DFT results

[r2SCAN+U] CrNd₂O₆Sc [P2₁/c, No. 14]: mean atoms-in-molecules (AIM) basin volume for Nd = 16.0 Å³, mean atoms-in-molecules (AIM) basin volume for Sc = 7.9 Å³, mean atoms-in-molecules (AIM) basin volume for Cr = 7.5 Å³, mean atoms-in-molecules (AIM) basin volume for O = 12.5 Å³
[r2SCAN meta-GGA] H₁₀K₄Mg₃ [I4/mmm, No. 139]: mean atoms-in-molecules (AIM) basin volume for K = 20.2 Å³, mean atoms-in-molecules (AIM) basin volume for Mg = 6.1 Å³, mean atoms-in-molecules (AIM) basin volume for H = 13.7 Å³
[r2SCAN+rVV10] F₄Ti [C2/c, No. 15]: mean atoms-in-molecules (AIM) basin volume for Ti = 6.8 Å³, mean atoms-in-molecules (AIM) basin volume for F = 14.4 Å³
[r2SCAN meta-GGA] Sr3Au9Ge2 [Pnnm]: mean atoms-in-molecules (AIM) basin volume for Sr = 17.7 Å³, mean atoms-in-molecules (AIM) basin volume for Au = 23.8 Å³, mean atoms-in-molecules (AIM) basin volume for Ge = 17.6 Å³
[r2SCAN+rVV10] C₁₇H₁₅ClO₂S [P1̄, No. 2]: mean atoms-in-molecules (AIM) basin volume for C = 10.2 Å³, mean atoms-in-molecules (AIM) basin volume for H = 6.7 Å³, mean atoms-in-molecules (AIM) basin volume for O = 16.5 Å³, mean atoms-in-molecules (AIM) basin volume for S = 15.5 Å³, mean atoms-in-molecules (AIM) basin volume for Cl = 31.3 Å³
[r2SCAN meta-GGA] CCoFe₂Sn [Cmmm, No. 65]: mean atoms-in-molecules (AIM) basin volume for Fe = 10.5 Å³, mean atoms-in-molecules (AIM) basin volume for Co = 11.1 Å³, mean atoms-in-molecules (AIM) basin volume for Sn = 17.8 Å³, mean atoms-in-molecules (AIM) basin volume for C = 8.9 Å³
[r2SCAN meta-GGA] Au₈PdPt₂ [C2/m, No. 12]: mean atoms-in-molecules (AIM) basin volume for Pd = 15.2 Å³, mean atoms-in-molecules (AIM) basin volume for Pt = 16.9 Å³, mean atoms-in-molecules (AIM) basin volume for Au = 17.0 Å³
[r2SCAN+rVV10] Fr₂InLiSb₂ [Ibam, No. 72]: mean atoms-in-molecules (AIM) basin volume for Fr = 45.7 Å³, mean atoms-in-molecules (AIM) basin volume for Li = 4.5 Å³, mean atoms-in-molecules (AIM) basin volume for In = 24.9 Å³, mean atoms-in-molecules (AIM) basin volume for Sb = 51.4 Å³